Calculated properties

CH<sub>2</sub>CHCH on Al/Ir-terminated IrAl(110) with 5.9 preadsorbed Al(CH<sub>3</sub>) per nm² (1.02 nm² cell) was studied in rev-vdW-DF2 (remark: this method missed its lab check on clean surfaces), where its formation energy referenced to gas-phase CH<sub>4</sub> and H<sub>2</sub> equals 4.18 eV and its ΔE<sub>ads</sub> relative to the clean surface (positive = weaker adsorption) equals 1.38 eV.
Within HSE, Ge substituting for Zn in zinc telluride [F-43m, No. 216] (net spin 0 μB at charge +2 and 1 μB at charge +1) is found to have a (+/2+) defect level above the top of the valence band of 0.54 eV and a (+/2+) defect level below the bottom of the conduction band of 1.71 eV.